polar orthorhombic (Pca21) HfO2 with Mg on 3.12% of the cation sites and compensating vacancies on 1.56% of the O sites (clamped to the polar phase's (001) plane at -2% biaxial strain, in its own lowest orientation, one quasi-random Hf31MgO63 cell) was studied in r2SCAN+rVV10, where its mean net Bader charge of Mg equals 1.77 e, its mean net Bader charge of Hf equals 2.73 e and its mean net Bader charge of O equals -1.37 e. Within r2SCAN+rVV10, Mg-doped tetragonal (P42/nmc) ZrO2 with Mg on 3.12% of cation sites and compensating vacancies on 1.56% of O sites (epitaxial constraint: polar phase (001), biaxial strain -1%, orientation of lowest energy for this phase, 1 SQS, Zr31MgO63) is found to have a mean net Bader charge of Mg of 1.77 e, a mean net Bader charge of Zr of 2.69 e and a mean net Bader charge of O of -1.35 e.